RbAcPdO3 (space group C2/m) was studied in r²SCAN + spin-orbit coupling, where its VB spin splitting equals 0.00 meV, its linear-in-k valence-band spin-splitting parameter equals 0.00 eV Å, its CB spin splitting equals 0.00 meV and its conduction band spin splitting parameter αc equals 0.00 eV Å.
Within r²SCAN+rVV10, C6H8MnO4S2 (space group P21212, #18) is found to have an average Bader charge of Mn of 1.52 e, an average Bader charge of H of 0.08 e, an average Bader charge of C of 0.50 e, an average Bader charge of O of -1.29 e and an average Bader charge of S of -0.02 e.
HgSbI3 (space group R-3, #148) was studied in r²SCAN+rVV10, where its atomic volume equals 43.4 Å³/atom.
Within DFT (r2SCAN), Rb2CuZn3F12 (space group P21/m, #11) is found to have a Cu 3d contribution to N(EF) in states per eV per Cu atom of 0.24, a Zn 3d contribution to N(EF) in states per eV per Zn atom of 0.46 and a F 2p contribution to N(EF) in states per eV per F atom of 0.25.
CaInGa2 (space group P4/mmm, #123) was studied in DFT (r2SCAN), where its average Bader volume of Ca equals 13.5 Å3, its average Bader volume of In equals 25.7 Å3 and its average Bader volume of Ga equals 24.0 Å3.
C17H17N3O4 (space group P1) was studied in DFT (r2SCAN), where its r2SCAN band gap without spin-orbit coupling equals 3.08 eV.
Within r²SCAN+rVV10 shifted to the HSE06 gap, C15H18Cl2O (space group C2, #5) is found to have a photon energy at which the direct absorption coefficient reaches 1 μm⁻¹ of 5.23 eV, a computed E_onset − Eg of 0.04 eV, a photon energy at which the direct absorption coefficient reaches 10 μm⁻¹ of 5.40 eV, a direct optical absorption coefficient α at λ = 589 nm of 0.00 per μm and an ideal solar cell efficiency η (thickness L = 0.5 μm, direct absorption) of 0.0 %.
C4H8ClN3O (space group P21/c) was studied in hybrid DFT (HSE06), where its computed band-gap energy equals 5.40 eV.